Within r2SCAN+rVV10, Ba3TeSe2 [P-3m1] (at 600 K) is found to have a cubic force at classical thermal amplitudes (% of harmonic) of 29, a percent 4-phonon contribution to τ⁻¹ of heat-carrying phonons of 23 and a wave-like tunneling share of κ_L in percent of 6. Within r2SCAN+U, FeBiSbO6 [P312] (at 600 K) is found to have a cubic force at classical thermal amplitudes (% of harmonic) of 23, a percent 4-phonon contribution to τ⁻¹ of heat-carrying phonons of 8 and a wave-like tunneling share of κ_L in percent of 14. Within r2SCAN+rVV10, SnF4 [I4/mmm] (at 600 K) is found to have a cubic force at classical thermal amplitudes (% of harmonic) of 26, a percent 4-phonon contribution to τ⁻¹ of heat-carrying phonons of 24 and a wave-like tunneling share of κ_L in percent of 17. Within r²SCAN, ZnAlAsSe [R3m] (at 600 K) is found to have a cubic force at classical thermal amplitudes (% of harmonic) of 25, a percent 4-phonon contribution to τ⁻¹ of heat-carrying phonons of 20 and a wave-like tunneling share of κ_L in percent of 1. Within r2SCAN+rVV10, InS [C2/m] (at 600 K) is found to have a cubic force at classical thermal amplitudes (% of harmonic) of 26, a percent 4-phonon contribution to τ⁻¹ of heat-carrying phonons of 20 and a wave-like tunneling share of κ_L in percent of 5. chalcopyrite GaAgSe2 (at 300 K) was studied in r2SCAN+rVV10, where its cubic force at classical thermal amplitudes (% of harmonic) equals 22, its percent 4-phonon contribution to τ⁻¹ of heat-carrying phonons equals 34 and its wave-like tunneling share of κ_L in percent equals 20. Within r²SCAN, Li16Nb2ON8 [R-3] (at 600 K) is found to have a cubic force at classical thermal amplitudes (% of harmonic) of 22, a percent 4-phonon contribution to τ⁻¹ of heat-carrying phonons of 11 and a wave-like tunneling share of κ_L in percent of 42. Within r2SCAN+rVV10, K2CuP [Cmcm] (at 300 K) is found to have a cubic force at classical thermal amplitudes (% of harmonic) of 25, a percent 4-phonon contribution to τ⁻¹ of heat-carrying phonons of 15 and a wave-like tunneling share of κ_L in percent of 8.